DFT results

* 2H-copper gallium oxide (P6₃/mmc), at 300 K: r2SCAN phonon thermal conductivity 32 W/m-K, monoisotopic lattice thermal conductivity 32 W/m-K, phonon thermal conductivity κ_ph in grains of size 100 nm 14 W/m-K, lattice thermal diffusivity 11 mm²/s, isochoric volumetric heat capacity 2.93 MJ/(m³ K), heat-capacity-weighted relative anharmonic linewidth (% of phonon frequency) 1.6
* MgNb2S4 (Pnnm), at 300 K: r2SCAN phonon thermal conductivity 15 W/m-K, monoisotopic lattice thermal conductivity 15 W/m-K, phonon thermal conductivity κ_ph in grains of size 100 nm 8.7 W/m-K, lattice thermal diffusivity 7.4 mm²/s, isochoric volumetric heat capacity 1.98 MJ/(m³ K), heat-capacity-weighted relative anharmonic linewidth (% of phonon frequency) 0.64
* Zn4(P2S6)3 (C2/m), at 300 K: r2SCAN+rVV10 phonon thermal conductivity 1.5 W/m-K, monoisotopic lattice thermal conductivity 1.5 W/m-K, phonon thermal conductivity κ_ph in grains of size 100 nm 1.1 W/m-K, lattice thermal diffusivity 0.99 mm²/s, isochoric volumetric heat capacity 1.56 MJ/(m³ K), heat-capacity-weighted relative anharmonic linewidth (% of phonon frequency) 1.8
* Ni₈GeSi₇ (P1̄), at 300 K: r2SCAN (remark: metallic, and in good metals electrons carry most of the heat; the lattice part leaves out scattering by electrons, so may be too high) phonon thermal conductivity 7.4 W/m-K, monoisotopic lattice thermal conductivity 7.5 W/m-K, phonon thermal conductivity κ_ph in grains of size 100 nm 4.9 W/m-K, lattice thermal diffusivity 2.5 mm²/s, isochoric volumetric heat capacity 3.01 MJ/(m³ K), heat-capacity-weighted relative anharmonic linewidth (% of phonon frequency) 1.1
* ZnRuTeO6 (P42nm), at 300 K: r2SCAN lattice thermal conductivity along the a axis 16 W/m-K, κ_L along b 16 W/m-K, κ_L along c 19 W/m-K
* IrSrCl₆ (C2/c), at 300 K: r2SCAN+rVV10 lattice thermal conductivity along the a axis 0.70 W/m-K, κ_L along b 0.58 W/m-K, κ_L along c 0.92 W/m-K
* Nd2O2Se (P-3m1), at 300 K: r2SCAN phonon thermal conductivity 13 W/m-K, monoisotopic lattice thermal conductivity 14 W/m-K, phonon thermal conductivity κ_ph in grains of size 100 nm 8.1 W/m-K, lattice thermal diffusivity 7.0 mm²/s, isochoric volumetric heat capacity 1.86 MJ/(m³ K), heat-capacity-weighted relative anharmonic linewidth (% of phonon frequency) 1.3
* Nb₂Cs₅S₄Br₉ (Immm), at 300 K: r2SCAN+rVV10 lattice thermal conductivity along the a axis 0.61 W/m-K, κ_L along b 0.45 W/m-K, κ_L along c 0.44 W/m-K